DFT results

the reaction Ti(C6H6)(NH3)* → Ti(C6H6)* + NH3* on N/Ti-terminated TiN(100); harmonic transition-state theory on RPBE//rev-vdW-DF2 (remark: the saddle has no imaginary mode on a rigid slab); decadic logarithm of the forward rate coefficient in s⁻¹ at 200 °C 11.0; decadic logarithm of the forward rate coefficient in s⁻¹ at 300 °C 11.3; decadic logarithm of the forward rate coefficient in s⁻¹ at 400 °C 11.5; base-10 logarithm of the per-site reverse rate constant in s⁻¹ at 300 °C and unit coverages 9.0
dissociation of adsorbed SiH2SiH2 into 2 adsorbed SiH2 on the Si-terminated tetragonal WSi2(112) surface; harmonic transition-state theory on r2SCAN+rVV10//rev-vdW-DF2 (remark: the same calculation in rev-vdW-DF2 missed its lab check on barriers); decadic logarithm of the forward rate coefficient in s⁻¹ at 200 °C 3.7; decadic logarithm of the forward rate coefficient in s⁻¹ at 300 °C 5.3; decadic logarithm of the forward rate coefficient in s⁻¹ at 400 °C 6.5; base-10 logarithm of the per-site reverse rate constant in s⁻¹ at 300 °C and unit coverages 2.9
surface reaction CHNH2_ads → NH2_ads + CH_ads over Rh(111); harmonic transition-state theory on rev-vdW-DF2 (remark: this method missed its lab check on barriers); decadic logarithm of the forward rate coefficient in s⁻¹ at 200 °C 3.4; decadic logarithm of the forward rate coefficient in s⁻¹ at 300 °C 5.3; decadic logarithm of the forward rate coefficient in s⁻¹ at 400 °C 6.6; base-10 logarithm of the per-site reverse rate constant in s⁻¹ at 300 °C and unit coverages 0.8
surface reaction CH3CH2CH2_ads → CH3CHCH2_ads + H_ads on CoAl(110), Al/Co termination; harmonic transition-state theory on optB88-vdW//rev-vdW-DF2 (remark: the same calculation in rev-vdW-DF2 missed its lab check on barriers); decadic logarithm of the forward rate coefficient in s⁻¹ at 200 °C 10.9; decadic logarithm of the forward rate coefficient in s⁻¹ at 300 °C 11.1; decadic logarithm of the forward rate coefficient in s⁻¹ at 400 °C 11.3; base-10 logarithm of the per-site reverse rate constant in s⁻¹ at 300 °C and unit coverages 4.8